DFT results

| Crystal | Symmetry | Theory | Result |
|---|---|---|---|
| TlAg2PO4 | I222, No. 23 | r²SCAN | conduction-band density-of-states effective mass 0.97 m0; effective DOS N_c (T = 300 K) 2.4e+19 cm⁻³; CB1–CB2 separation 2.54 eV; effective mass of holes 1.4 m0; density of states effective mass of holes 1.5 m0; hole effective density of states (Nv) at 300 K 4.7e+19 cm⁻³ |
| NaSr3SbO6 | R-3c, No. 167 | r²SCAN | compression modulus 99 GPa |